Computed values

compound; space group; system; method; result
hexagonal Co2Ge; P63/mmc; at 20 GPa; SCAN; density of states within about 0.2 eV of the Fermi level 0.772 states/eV per atom
ordered Sn0.4375Ge0.125Si0.4375; P3m1; 4 GPa; r²SCAN; change in volume -5.601 %